First-principles data

An O atom (bonded to 1 In and 3 Zn; 2.62 Å from the defect) at an O vacancy (charge 0; the missing O was bonded to 1 In and 3 Zn; nearest metals Zn at 1.6 Å, Zn at 1.7 Å, In at 2.2 Å, Zn at 2.6 Å and Zn at 3.1 Å) in a-InZnO (In:Zn = 1:5) was studied in r²SCAN (remark: such values missed their lab check; a learned potential made the glass), where its ¹⁷O NMR quadrupolar coupling parameter C_Q equals -2.63 MHz and its quadrupolar asymmetry parameter η<sub>Q</sub> equals 0.66.